First-principles data

ferroelectric LiNbO3 (R3c, no. 161), Ag in an interstitial position (Ag_i) / r2SCAN (remark: the guest may have taken a host atom's site) / distance from the Ag atom to its nearest neighbour, O (charge +5): 1.99 Å / distance from the Ag atom to its nearest neighbour, O (charge +4): 2.03 Å / distance from the Ag atom to its nearest neighbour, O (charge +2): 2.11 Å / distance from the Ag atom to its nearest neighbour, O (charge +1): 2.16 Å
SiO2/Si0.75Ge0.25(001) system with the in-plane lattice parameter fixed to that of Si, Si atom (bonded to 4 Si at 2.34 to 2.62 Å; 2.1 Å from the defect's centre; 3.4 Å into the Si0.75Ge0.25 from the interface) at a Ge vacancy (charge -1; spin moment 1 μB; 2.1 Å into the Si0.75Ge0.25 from the interface) in a stack / r2SCAN ΔSCF on HSE06 geometries (remark: atoms' shifts narrowly missed their lab check; one small model of the interface; the alloy is an ordered stand-in; the mean of any spin-split line; the frozen core made Si's shifts 12% too large in test molecules) / core-level Si 2p binding-energy shift (relative to the same atom without the defect): -0.90 eV
Si2N2O (Cmc21), B on Si's site next to O on N's site, in its lowest form at each charge / HSE06 (remark: the supercell may bias an open shell's anisotropy; a charge isn't stable at this strain; not checked against measurements) / transition level above the valence band top at +1% strain under uniaxial stress along [100] (+1/0): -0.005 eV
ScAl (Pm-3m, no. 221), added Sc atom, having replaced one Al by kick-out, that Al pushed off its site / RPBE (remark: may depend on the cell's size; it's magnetic in only some functionals) / local magnetic moment of the Sc defect atom along the cell's: 0.00 μB
Ge dangling bond (backed by two Ge and one Si) with added SH near the interface of SiO2 on relaxed Si0.25Ge0.75(001), 0.5 Å from interface 2 on the Si0.25Ge0.75 side / HISS (remark: one site in one model; shallow levels aren't counted; a lower structure may be missing; its depth differs with its charge) / stable charge across the gap of Si0.25Ge0.75: 0.00 e
α-GaN, Mg–Zn complex (MgGa–ZnGa), charge -1, spin 1/2, about C1 symmetry, nucleus: Zn with 4 N at 1.99 to 2.06 Å, part of the defect, 2.06 Å from the atom with the most spin / PBEsol on HSE06 geometries (remark: the isotropic part lacks core polarization) / isotropic ⁶⁷Zn hyperfine coupling a: -19.3 MHz / axial ⁶⁷Zn hyperfine coupling b (A∥ = a + 2b): 5.24 MHz
(V_O + F) near the interface of amorphous SiO2 with overlying orthorhombic Hf0.5Zr0.5O2(100), in orthorhombic Hf0.5Zr0.5O2, 0.7 Å from interface 1 / r2SCAN (remark: one site in one model; a lower state of another sort isn't counted; not checked against measurements) / binding energy (positive if bound) relative to a free F atom (Fermi level at the VBM of orthorhombic Hf0.5Zr0.5O2): 3.51 eV / binding energy (positive if bound) relative to a free F atom (Fermi level at mid-gap of orthorhombic Hf0.5Zr0.5O2): 5.73 eV
amorphous In-Zn mixed oxide with a molar In-to-Zn ratio of 2:1, O atom (bonded to 4 In at 2.09 to 2.27 Å), pristine, quenched model 8 / r2SCAN (remark: such values missed their lab check; a learned potential made the glass) / quadrupole coupling C_Q of ¹⁷O: -1.67 MHz / field-gradient asymmetry η: 0.47
monoclinic HfO2 (P21/c, no. 14), Sc–W complex (ScHf–WHf), charge -1, spin 1, about C1 symmetry, nucleus: Hf with 7 O at 2.05 to 2.25 Å, 3.41 Å from the atom with the most spin / HSE06 (remark: hardly checked against measurements for such a metal; the isotropic part lacks core polarization) / principal ¹⁷⁷Hf hyperfine value (smallest in size): 7.84 MHz / principal ¹⁷⁷Hf hyperfine value (middle in size): 8.34 MHz / principal ¹⁷⁷Hf hyperfine value (largest in size): 8.85 MHz
Sn substituting for Zn near the a-Al2O3/a-InGaZn4O7 interface, site in the amorphous InGaZn4O7 film, 2.7 Å off interface 2, CN = 4 (O) / HSE06 (remark: one site in one model; shallow levels aren't counted) / stable charge with the Fermi level at the VBM of amorphous InGaZn4O7: 2 e / stable charge with the Fermi level at the CBM of amorphous InGaZn4O7: 0.00 e
TS2 for H3O⁺-promoted hydrolytic cleavage of the In–As bond of In(OH)2(H2O)–AsH2, a cluster model of InAs, in water, 2 further explicit waters, etchant at 1 mol/L, hydrolysis; at this point: In-As breaks / ωB97M-V/SMD//B3LYP-D4 / In-As Wiberg bond order (bond to the leaving group): 0.14 / intrinsic atomic orbital charge on the central In: 1.59 e / intrinsic atomic orbital charge on the leaving As: 0.16 e
a (001) superlattice of perovskite SrTiO3 and CaTiO3, 3 and 1 cation planes in turn, stress-free, space group Pmc21, pseudocubic axes a ≤ b / r2SCAN+rVV10 (remark: not checked against measurements) / lattice constant a: 3.884 Å / lattice constant b: 3.884 Å / lattice constant c: 3.869 Å / volume per formula unit: 58.37 Å³ / mean bond angle at the anions that join octahedra: 166.2 degrees / largest deviation of a cell angle from 90°: 0.1 degrees
bare Cu(111), surface Cu atom (bonded to 9 Cu, and to Ta of the adsorbate; 0.1 Å below the adsorbate-free surface's top heavy atom) beside the adsorbed product of the step TaCl5 → TaCl4* + Cl*, coverage 1.14 per nm² / PBEsol ΔSCF on r2SCAN+rVV10 geometries (remark: its lab check passed, but had no case like this; the product may have lower forms) / core-level Cu 2p3/2 binding energy (from the Fermi level, calibrated to one measured line): 933.22 eV / core-level Cu 2p3/2 binding-energy shift (relative to the substrate's own line): 0.41 eV
gas-phase ion-pair formation e⁻ + GeMe3(iPr) → GeMe2(iPr)⁺ + CH3⁻ + e⁻ / CCSD(T)//ωB97X-D3(BJ) (remark: not checked against measurements) / thermochemical threshold energy at 0 K: 9.65 eV
4H-SiC (P63mc), Rh on Si's site, 4H polytype, charge -2, spin 3/2, on the hexagonal site of Si, about C3v symmetry, nucleus: C with 4 Si at 1.87 to 1.91 Å, 4.79 Å from the atom with the most spin, mean of 3 alike / HSE06 / principal ¹³C hyperfine value (smallest in size): 2.92 MHz / principal ¹³C hyperfine value (middle in size): 2.95 MHz / principal ¹³C hyperfine value (largest in size): 4.22 MHz / core-polarization part of the isotropic ¹³C hyperfine coupling: -0.24 MHz
diamond-cubic Ge, As–Bi complex (AsGe–BiGe), minimum-energy configuration at every charge state / r2SCAN / lowest principal value of the elastic dipole (positive if it expands the crystal) (charge 0): 6.6 eV / middle principal value of the elastic dipole (positive if it expands the crystal) (charge 0): 6.6 eV / highest principal value of the elastic dipole (positive if it expands the crystal) (charge 0): 10.8 eV